First-principles data

## amorphous InGaZnO4 of low density (4.75 g/cm³), Ga atom (with a share of the trapped electrons; neighbours O at 1.84, 1.88 and 1.88 Å; nearest metal In at 2.64 Å; 4.38 Å from the defect) at an O vacancy holding one H (charge -1; as H on metal; the missing O was bonded to 1 In, 1 Ga and 2 Zn; nearest metals Zn at 1.7 Å, Ga at 2.0 Å, Zn at 2.3 Å, In at 2.5 Å and Zn at 3.2 Å)
r2SCAN meta-GGA results
remark: not checked against measurements; a learned potential made the glass; it may ionize in a larger cell; metals trap two of the electrons, and in HSE06 such forms are almost never as stable as charge +1; without the cell's charged background, about 0.2 eV higher per unit of positive charge; with the core hole its sign may differ
initial-state contribution to the Ga 1s binding energy shift from the average over Ga atoms in the defect-free film: -0.18 eV
ΔEB(Ga 1s, initial state) with respect to the same site in the defect-free cell: 0.10 eV